Computed values

Hg5Te4Se [R3m] | r2SCAN+rVV10 | incompressibility 45 GPa
rhombohedral VAl3O6 [R-3] | r2SCAN+U | incompressibility 248 GPa
FeGaAlSe4 [I-4] | r2SCAN | incompressibility 42 GPa
CuTcO4 [I-4] | r2SCAN | incompressibility 3 GPa